First-principles data

hybrid DFT (HSE06) predicts that the Y<sub>Zr</sub>-Nb<sub>Zr</sub> associate in m-ZrO<sub>2</sub> (in its lowest form at each charge) (remark: not checked against measurements) has a ΔE<sub>f</sub> (q = 0) at a hydrostatic volume change ΔV/V<sub>0</sub> = -1.5% of 40 meV, a ΔE<sub>f</sub> (q = 0) at a hydrostatic volume change ΔV/V<sub>0</sub> = +1.5% of -48 meV, a strain-induced shift in formation energy under -2% in-plane biaxial strain on (001), charge state q = 0 of 33 meV, a strain-induced shift in formation energy under +2% in-plane biaxial strain on (001), charge state q = 0 of -65 meV, a ΔE<sub>f</sub> (q = 0) at -1% strain under uniaxial stress along [100] of 10 meV and a ΔE<sub>f</sub> (q = 0) at +1% strain under uniaxial stress along [100] of -12 meV.